Simulation summary

Crystal; System; Method; Height of the carbon atom over the uppermost atoms of the pristine surface [Å]; Distance of C from the ideal lattice position [Å]; Nearest-neighbor C–Ru distance [Å]; Nearest-neighbor C–Al distance [Å]; QTAIM charge of C [e]; max. host atom displacement [Å]
one C atom filling a single Ru vacancy 4.2 Å beneath the Al/Ru-terminated (110) facet of RuAl; C does not stay on-site when relaxed; rev-vdW-DF2; -3.08; 2.19; 1.94; 1.94; -1.39; 0.55